Simulation summary

formula & system & method & remark & result \\
\hline
the Mo adatom on bcc Mo(310) & ideal cut & DFT-PBEsol & the same calculation in r2SCAN missed its lab check & diffusion barrier E$_m$ along [001] 1.74 eV; overall activation energy of [001]-direction diffusion (formation and migration combined) 2.12 eV; migration barrier across [001] 2.38 eV; diffusion activation energy (formation + migration) across [001] 2.76 eV \\
paired Y_Zr and V_O at the 180° DW on (010) in o-ZrO$_2$ (Pca2_1) & with the tetragonal pattern reversed and the polar layers in register, which is locally Pbca, charge +1, defect at (0, 0, 0) and (-0.25, -0.25, -0.25) of the non-polar parent's cell, 3-fold O site, one defect per 54 Å² of wall, wall moving with oxygen crossing the cation plane & r²SCAN+rVV10 & not checked against measurements & barrier to domain-wall motion in the defect-free reference, same wall area 0.656 eV \\